Calculated properties

Compound, Space group, Functional, Volume [Å³/atom]
HfCo2In, Fm-3m, DFT (r2SCAN), 15.0